Calculated properties

We ran DFT-PBEsol on TiCo6Ge6 (space group P6/mmm) and found that its volume is 12.5 Å³/atom. We ran DFT (r2SCAN) on Cu2ZnBr2I2 (space group P1, #1) (remark: without LO-TO splitting) and found that its highest phonon wavenumber at q = 0 (without LO–TO splitting) is 195 cm⁻¹. We ran DFT (r2SCAN) on Pt10NiPd (space group P2/m) and found that its unit-cell parameter a is 5.404 angstrom, its lattice parameter b is 4.739 angstrom, its c lattice constant is 7.242 angstrom, its ρ is 19.29 g/cm^3, its mean nearest-neighbour distance is 2.676 angstrom and its conventional-cell β is 100.8 degrees. We ran r²SCAN+D3(BJ)-ATM on C8H7BrS2 (space group P-1, #2) and found that its wavenumber of the lowest-lying optical phonon at the Brillouin zone centre (negative if imaginary) is 24.29 cm⁻¹, its relative permittivity εr (electronic contribution, averaged over directions) is 3.581 and its directionally averaged long-wavelength refractive index is 1.892. We ran DFT (r2SCAN) on Nb2CoAl4 (space group Cm, #8) and found that its computed bandgap is 0.00 eV. When Zr5Ru4In (space group P4/mmm) is calculated with DFT-PBEsol, the ΔEf is -0.56 eV atom⁻¹. We ran rev-vdW-DF2 on oxygen (space group P4_2/mnm, #136) (at 6 gigapascals) and found that its largest local magnetic moment (spin contribution) is 0.806 μ_B. We ran CHGNet 0.3.0 (machine-learned potential) on a sheet of TaS2 and found that its wavenumber of the lowest-lying optical phonon at the Brillouin zone centre (negative if imaginary) is 86.07 cm⁻¹.